| Crystal | Symmetry | System | Theory | Remark | Result |
|---|---|---|---|---|---|
| CrTiSi3C5 | P3m1 | +1% biaxial strain in the (0001) plane, other dimensions held | PBEsol | without LO-TO splitting | highest zone-center phonon frequency 796 cm-1 |
| trigonal Hf$_2$CoZnGe$_2$ | P3m1 | - | r2SCAN | - | density of states within about 0.2 eV of the Fermi level 0.535 states/eV per atom; Drude plasma energy (mean over directions) 2.692 eV; Drude plasma energy (in the basal plane) 2.926 eV; Drude plasma energy (along c) 2.148 eV; resistivity times mean free path, ρλ (mean over directions) 19.57 10⁻¹⁶ Ω m²; resistivity times mean free path, ρλ (in the basal plane) 16.85 10⁻¹⁶ Ω m² |